First-principles data

At the PBE level, B2 CoAl (Pm-3m) shows an electronic DOS in a window of about ±0.2 eV centered on the Fermi energy of 0.447 states/eV per atom, a mean Fermi speed of 3.081 10⁵ m/s, a Drude plasma energy ħω_p averaged over directions of 3.944 eV and a ⟨ρλ⟩ (orientational average) of 17.30 10⁻¹⁶ Ω m².
According to LAK, monoclinic ordered VSe0.5Te0.5 (C2/m) has an electronic DOS in a window of about ±0.2 eV centered on the Fermi energy of 0.304 states/eV per atom, a spin polarization ratio near the Fermi energy of 25.49 % and a largest local spin magnetic moment μ_spin of 2.406 μB.
According to r2SCAN, tetragonal YbZrWO6 (P4mm) has an electronic DOS in a window of about ±0.2 eV centered on the Fermi energy of 0.625 states/eV per atom.
At the PBE+D3(BJ) level, LiTi3S6 (P-3m1) (+2% biaxial strain in the (0001) plane) shows an electronic DOS in a window of about ±0.2 eV centered on the Fermi energy of 0.417 states/eV per atom, an elastic strain energy of 7.423 meV per atom and an average in-plane stress (tensile positive) of 3.404 GPa.
At the RPBE level, diamond cubic Sn shows an electronic DOS in a window of about ±0.2 eV centered on the Fermi energy of 0.087 states/eV per atom.
According to r²SCAN+rVV10, trigonal Ge2TaAsTe5 (P3m1) has an electronic DOS in a window of about ±0.2 eV centered on the Fermi energy of 0.581 states/eV per atom.
According to vdW-DF-C09, ScFeGe (P-62m) has an electronic DOS in a window of about ±0.2 eV centered on the Fermi energy of 0.715 states/eV per atom.
At the PBE level, trigonal CoCu (P3m1) (+1.5% biaxial strain in (0001), no Poisson relaxation) shows an electronic DOS in a window of about ±0.2 eV centered on the Fermi energy of 0.710 states/eV per atom, a spin polarization ratio near the Fermi energy of -54.05 %, a largest local spin magnetic moment μ_spin of 1.669 μB, an elastic strain energy of 6.357 meV per atom and an average in-plane stress (tensile positive) of 5.860 GPa.